low-density a-InGaZnO₄ (ρ = 5.53 g/cm³), O atom (bonded to 2 In and 1 Zn; 3.18 Å from the defect) at interstitial H (charge +1; as a hydroxyl; nearest metals Zn at 2.3 Å, Ga at 2.5 Å, In at 2.6 Å, Zn at 2.8 Å and In at 2.9 Å); r²SCAN (remark: not checked against measurements; a learned potential made the glass; without the cell's charged background, about 0.2 eV higher per unit of positive charge; with the core hole its sign may differ); O 1s BE shift (initial state only) vs. mean O BE of the defect-free film: 0.03 eV; initial-state O 1s core-level binding energy shift relative to the same atom in the defect-free structure: -0.05 eV